Computed values

Compound; Symmetry; Case; Method; Remark; Result
methylated silica glass (SiCOH) with three Si atoms for every two methyl groups (simulation cell Si₂₇C₁₈O₄₅H₅₄); -; one He atom, at one cell's bottleneck, centred 2.15 Å from the nearest atom of the undisturbed glass, closest contact He to H 2.47 Å, at the transition state; r2SCAN+rVV10; "the glass is a bond-switching model; the gas only turns or shifts at the saddle; a lower path may be missing"; "harmonic vibrational frequency of the guest's highest mode with the glass atoms frozen 130 cm-1; guest harm. vib. freq. (2nd highest, glass fixed) 110 cm-1"
Ag1 Hf2; I4/mmm; r2SCAN structure; LAK + Boltzmann transport with a constant mean free path; the same calculation in r2SCAN missed its lab check; "295 K Hall concentration (unsigned, from the mean Hall coefficient) 1.27 ×10²² cm⁻³; Hall mobility at 295 K divided by the mean free path in nm 2.26 cm2/V·s"
low-density a-InGaZnO₄ (ρ = 5.53 g/cm³); -; "O atom (bonded to 2 Ga and 1 Zn; 2.48 Å from the defect) at an O vacancy holding one H (charge +1; as H on metal; the missing O was bonded to 3 Ga and 1 Zn; nearest metals Ga at 2.1 Å, Zn at 2.2 Å, Ga at 2.4 Å, Ga at 2.5 Å and Ga at 3.1 Å)"; r²SCAN; "not checked against measurements; a learned potential made the glass; the structure isn't a minimum in HSE06; without the cell's charged background, about 0.2 eV higher per unit of positive charge; with the core hole its sign may differ"; "initial-state O 1s core-level shift (CLS) from the mean O binding energy in the defect-free film 0.32 eV; O 1s binding energy shift in the initial-state approximation, relative to the same atom without the defect 0.50 eV"
a-InGaZnO (In:Ga:Zn = 5:1:6); -; "hydroxyl's H at interstitial H (charge -1; with two electrons trapped on metals)"; HSE06 on r2SCAN geometries; "such values missed their lab check, which had only other elements; a learned potential made the glass; most sites may ionize in a larger cell; some sites aren't minima in HSE06; most sites include a lasting rearrangement of the glass; most sites are probably less stable than at charge +1"; "mean magnitude of the ²H quadrupolar coupling constant C_Q over 16 sites 0.242 MHz; minimum magnitude of the ²H quadrupolar coupling constant C_Q over 16 sites 0.153 MHz; unsigned quadrupolar coupling C_Q of the ²H nucleus, greatest value among 16 sites 0.293 MHz; 1σ variation over 16 sites in the unsigned ²H NMR quadrupolar coupling C_Q 0.043 MHz; site-averaged ²H NMR quadrupolar coupling magnitude C_Q (4 sites whose oxygen is bonded to 2 indium and 1 zinc neighbours) 0.250 MHz; site-averaged ²H NMR quadrupolar coupling magnitude C_Q (5 sites whose oxygen is bonded to 1 indium and 1 zinc neighbours) 0.237 MHz"
gaseous CH2CFCF2; -; -; ωB97M-V//ωB97X-D3(BJ); not checked against measurements; electron affinity E(optimized neutral) − E(optimized anion) 1.18 eV
a single Au adatom at a close-packed step of Cu(100); -; -; transition-state theory on PBEsol with r2SCAN+rVV10's prefactor; the same calculation in r2SCAN+rVV10 missed its lab check on barriers; "k_terrace per path for hopping (T = 25 °C) 74 s⁻¹; k_terrace per path for hopping (T = 100 °C) 9300 s⁻¹; k_terrace per path for hopping (T = 250 °C) 2.3e+06 s⁻¹; k_terrace per path for hopping (T = 400 °C) 4.9e+07 s⁻¹"
the reaction SiF2CH3* → CH3* + SiF2* on W(110); -; -; harmonic transition-state theory on rev-vdW-DF2; this method missed its lab check on barriers; "200 °C forward rate constant, log10(k/s⁻¹) 6.3; 300 °C forward rate constant, log10(k/s⁻¹) 7.3; 400 °C forward rate constant, log10(k/s⁻¹) 8.0; log10 of the reverse reaction rate per site in s⁻¹ at unit coverages and 300 °C 5.0"
gaseous Ti(NMe2)3(Me-amd); -; Me-amd: N,N'-dimethylacetamidinato; PBE0-D3(BJ); -; "closest Ti-N separation between the central atom and its ligands 1.887 angstrom; longest Ti-N bond length, centre to ligand 2.217 angstrom; intrinsic atomic orbital (IAO) charge of the central Ti atom 1.34 e; QTAIM atomic charge q(Ti) at the central atom 2.15 e"
amorphous In-Ga-Zn oxide (In:Ga:Zn = 1:1:2); -; "O atom (bonded to 2 In and 2 Ga; 2.79 Å from the defect) at an O vacancy (charge 0; the missing O was bonded to 1 Ga and 3 Zn; nearest metals Ga at 1.4 Å, Zn at 1.7 Å, Zn at 2.0 Å, Zn at 2.2 Å and In at 2.9 Å)"; r²SCAN; "not checked against measurements; a learned potential made the glass; with the core hole its sign may differ"; "initial-state O 1s core-level shift (CLS) from the mean O binding energy in the defect-free film 0.36 eV; O 1s binding energy shift in the initial-state approximation, relative to the same atom without the defect -0.17 eV"
two-atom system of uncharged Se and Xe in free space; -; lowest electronic state found, relative to the separate atoms; scalar-relativistic ωB97M-V; not checked against measurements; E_int at R = 3.5 Å -0.010 eV
substitutional Mo at a top-layer Al site of the Al-terminated Al₃Ta(110) surface; -; -; rev-vdW-DF2; -; "signed vertical distance of Mo above the clean slab's top atoms 0.04 angstrom; Mo displacement from the ideal lattice site 0.04 angstrom; Mo–Al NN distance 2.65 angstrom; Mo–Ta NN distance 2.74 angstrom; Mo Bader charge -1.16 e; maximum displacement of the host atoms 0.12 angstrom"
gaseous Rh(EtCp)(CO); -; name: carbonyl(ethylcyclopentadienyl)rhodium; ωB97M-V//ωB97X-D3(BJ); "not checked against measurements; spin-contaminated; lacks the spin-orbit correction"; negative-ion vertical detachment energy 1.80 eV
hydroxylated α-Al₂O₃(0001) with a bridging OH density of 15.3 nm⁻²; -; band of the O-H stretch of hydrogen-bonded OH bonded to two Al (2 modes per cell) at the reacting site before the step O-H* + MoOCl4 → O-MoOCl3* + HCl, 1.4 nm² cell; GGA-PBEsol; -; average length of the stretching bonds 0.989 angstrom
Σ99 (7 7 10)[1-10] symmetric tilt grain boundary in bcc Mo; -; -; r²SCAN; -; shortest Mo–Mo interatomic distance 2.42 angstrom
tricarbonyl(1,3-cyclohexadiene)ruthenium adsorbed on β-Si3N4(0001) with 6.0 F and 6.0 NH per nm²; -; coverage 0.67 per nm², intact; r2SCAN+rVV10; -; "shortest nonbonded C···H distance between adsorbate C and surface H 2.53 angstrom; maximum change in Ru–C bond length upon adsorption 0.024 angstrom"
otherwise uncovered (2×1) Si(001) with SB steps in the rebonded configuration; -; reaction Cl* + H* → HCl(g) (recombinative desorption) at the two atoms of the upper terrace's last dimer (Si-Cl and Si-H), 4.73 nm² cell; HSE06-D3(BJ)//r2SCAN+rVV10; "not checked against measurements; a structure isn't fully relaxed; its electronic state is in doubt; other bonds change too; the steps were kept buckled, though a level form with spins is lower in some methods"; E_des of the gaseous product 0.12 eV
anatase (titanium(IV) oxide); -; Co_Ti, in its lowest form at each charge; r²SCAN; "the supercell may bias an open shell's anisotropy; not checked against measurements"; "slope of defect formation energy vs. (001) biaxial tensile strain, charge state -1, Fermi level at VBM -50 meV/%; dE_f/dε for uniaxial stress ∥ [100] (ε > 0 in tension, q = -1, E_F = E_VBM, min. over orientations) -36 meV/%; max ∂E_form/∂ε for [100] uniaxial stress, tension positive, maximum taken over orientations, charge state q = -1, ε_F = VBM -4 meV/%"
gas-phase reaction Si2H6 → SiH2 + SiH4; -; -; CCSD(T)//PBE0-D3(BJ); -; ΔH_298K for the reaction 221.7 kJ/mol
wurtzite GaN with 16.7% Lu on the cation sublattice; -; stress-free, one quasi-random Ga40Lu8N48 cell; r2SCAN+rVV10; not checked against measurements; "a-axis lattice parameter 3.265 angstrom; c-axis lattice constant 5.229 angstrom"
clean TiSi₂(001) with the C54 structure; -; "reaction AcOH → C2H3O2* + H* (by C-H scission; AcOH = acetic acid), 1.57 nm² cell"; optB88-vdW//r2SCAN+rVV10; "not checked against measurements; other bonds change too; the slab has a lower form"; reaction energy to the adsorbed products, relative to the separated reactants -0.93 eV
hexagonal boron nitride; -; Mo_B; r2SCAN+rVV10 with HSE06 band edges; "less sure for a partly filled d or f shell; the host's gap may be too narrow"; "donor level (+1/0) above E_v 2.91 eV; donor level (+1/0) below E_c 2.61 eV; acceptor level (0/-1) above E_v 3.90 eV; acceptor level (0/-1) below E_c 1.61 eV"
α-cristobalite SiO2(101) with 4.9 single silanols per nm²; -; "reaction O-SiH3* + H2O → O-SiH2(OH)* + H2 (co-reactant's ligand exchange; following O-H* + SiH3(NiPr2) → O-SiH3* + HNiPr2; the grafted Si is bonded to one O of the surface), 1.63 nm² cell"; HSE06-D3(BJ)//r2SCAN+rVV10; not checked against measurements; "E_ads of the unreacted molecule (negative = bound) -0.70 eV; overall reaction energy, from separated reactants to separated products -1.21 eV; energy of reaction from isolated reactants to isolated products, at the best site identified -1.27 eV; reaction energy to the adsorbed product state, referenced to the separated reactants, before desorption -1.32 eV; E_des of the gaseous product 0.11 eV"
the aqueous cleavage of the In-N bond of InCl2(H2O)-NH2 (a cluster model of InN) by HCl; -; 3 further explicit waters, etchant at 1 mol/L, its parts already together, a path on which the metal first binds the new group; LC-ωPBE-D3(BJ)/SMD//B3LYP-D4; "this method missed its lab check; the change with temperature is unreliable; the metal has fewer neighbors than in many solids, so may react far more easily than its film; the metal may hold too few waters; ωB97M-V's barriers on metals are below measured ones"; log10 k (Eyring, per bond, k in s⁻¹, 80 °C, 1 M preassociated etchant) 5.3
wurtzite Al₀.₇₅Sc₀.₂₅N with 8.33% La on the cation sublattice; -; (0001) film at +3% biaxial strain, one quasi-random Al32Sc12La4N48 cell; r²SCAN; the same calculation in r2SCAN+rVV10 missed its lab check; piezoelectric coupling coefficient k_t^2 25.3 %